First-principles data

Crystal & Case & Theory & Remark & Ru 3d5/2 core-level shift with respect to the substrate line [eV] \\
\hline
clean (110)-oriented RuAl surface & surface Ru atom (bonded to 6 Al and 4 Ru, and to P of the adsorbate; level with the adsorbate-free surface's top heavy atom; one of 2 alike) beside reacted PCl3 (split into P (on Al and Ru) and 3 × Cl (on Al and Ru)), at a coverage of 1.00/nm² & RPBE ΔSCF on r2SCAN+rVV10 geometries & its lab check passed, but had no case like this; other products may be lower & 0.33 \\